NbCoGa2 [P4/mmm, tetragonal]; PBEsol; net magnetic moment 0.07 μB per atom
In2MnZnF6 [Fm-3m, cubic], (110) plane strained biaxially by -1%; PBEsol; net magnetic moment 0.50 μB per atom
BaIrSnO6 [P312, trigonal], lattice fixed to that of BaIrGeO6; r2SCAN; net magnetic moment 0.33 μB per atom
La3FeRu2Co6 [C2/m, monoclinic]; HSE12; net magnetic moment 1.13 μB per atom
EuSnSeTe [R-3m]; TASK; net magnetic moment 1.75 μB per atom
FeTaO4 [I-4m2], -3.6% biaxial strain in the (001) plane, other dimensions held; HSE06; net magnetic moment 0.00 μB per atom
cubic manganese hexafluorozirconate; r2SCAN+rVV10; net magnetic moment 0.62 μB per atom
FeAl [Pm-3m]; WC+SOC; net magnetic moment 0.35 μB per atom
Ta2Re2S7Se [P3m1, trigonal]; r2SCAN+D3(BJ); net magnetic moment 0.20 μB per atom
MgZrCo4 [F-43m, cubic]; r2SCAN+rVV10; net magnetic moment 0.87 μB per atom
K2V2Br5Cl [Amm2, orthorhombic], lattice fixed to that of Rb2V2Br5Cl; LDA; net magnetic moment 0.60 μB per atom
Fe6CoNi2Pd3 [C2/m, monoclinic]; PBEsol; net magnetic moment 1.66 μB per atom
Co3Si [Pm-3m, cubic], (111) plane strained biaxially by +1.5%; HSE06; net magnetic moment 1.27 μB per atom
CuGeF6 [P-1, triclinic], -1.5% (001) biaxial strain, out-of-plane dimension fixed; PBEsol; net magnetic moment 0.12 μB per atom
FeCoNi2 [P4/mmm, tetragonal], +2% (001) biaxial strain, out-of-plane dimension fixed; SCAN; net magnetic moment 1.50 μB per atom
3C-BaCrO3; PBEsol (remark: not the ground state); net magnetic moment 0.40 μB per atom
PrAgO [P4/nmm, tetragonal]; PBEsol; net magnetic moment 0.66 μB per atom
erbium aluminate [R-3c, rhombohedral]; r2SCAN; net magnetic moment 0.60 μB per atom
Y6Co4NiPd [I4/mmm], +2.4% uniaxial strain along [100], other dimensions held; r2SCAN; net magnetic moment 0.19 μB per atom
Gd3GaC [Pm-3m, cubic]; PBEsol+SOC; net magnetic moment 4.22 μB per atom
Cs2KMoF6 [Fm-3m, cubic]; LDA; net magnetic moment 0.30 μB per atom
FeBe3 [P4/mmm, tetragonal]; PBEsol (remark: not the ground state); net magnetic moment 0.00 μB per atom
1T-vanadium disulfide, [11-20], [0001] shear strain component = +1.12%; optB86b-vdW; net magnetic moment 0.19 μB per atom
VRh [Pm-3m, cubic], lattice fixed to that of VCo; MS-B86bl; net magnetic moment 0.83 μB per atom